Calculations on Cu3Au-type TiPt3 with DFT (r2SCAN) yield an enthalpy of formation of -0.92 eV per atom.
With DFT (r2SCAN), we obtain for orthorhombic LuCuGa3 (Cmcm) a ρ of 8.70 g/cm^3, a ΔE vs. competing phases of 7 meV per atom, a cohesive energy of the solid of 3.79 eV per atom and a density of states at the Fermi level of 0.18 per eV per atom.